Computed values

Mg1 Se2 Sn1 (space group P4/mmm, no. 123), superlattice with a 3 + 3 repeat / PET-OMat-S (machine-learned potential) / atomic volume 25 Å³/atom
B1 Cu1 Hg2 S2 Se2 (space group C2, no. 5), superlattice with a 1 + 1 repeat / r²SCAN / atomic volume 21 Å³/atom
Cu2 Ta5 V5 (space group Pmma, no. 51), superlattice with a 2 + 2 repeat / HSE06 / atomic volume 15 Å³/atom
CdI2-type hafnium ditelluride / SCAN+rVV10 / atomic volume 31 Å³/atom